Computed values

Ca2Al3O6 [#217] by HSEsol -> net magnetization 0.00 μB/atom
YGe3 [#65] by r²SCAN -> net magnetization 0.00 μB/atom